Computed values

Within DFT (LDA), a bilayer of ZrSSe (S-Zr-Se from the bottom) on PtSe2 sliding from AbC AcB to AbC BaC stacking (sites lettered from the bottom, anions in capitals, strained to a common lattice) (remark: not checked against measurements) is found to have a lattice constant a of 3.668 Å, a change in the electrostatic potential step (top vacuum minus bottom vacuum) of -139.8 mV, a switchable out-of-plane polarization P_2D (half the absolute change in dipole per area) of 0.619 pC/m, an Eb for sliding out of AbC BaC stacking of 26.64 meV per unit cell, a sliding barrier per area out of AbC BaC stacking of 2.286 meV/Å² and an Eb for sliding out of AbC AcB stacking of 4.08 meV per unit cell.
Within DFT (LDA), 6-layer WS2 with AbA BcB CaC AbA CaC AbA stacking (sites lettered from the bottom, anions in capitals) (remark: not checked against measurements) is found to have a lattice constant (fixed at the monolayer value) of 3.131 Å, an electrostatic potential step Δφ across the slab (vacuum above minus below) of -238.8 mV and an out-of-plane 2D polarization (positive upward) of -2.114 pC/m.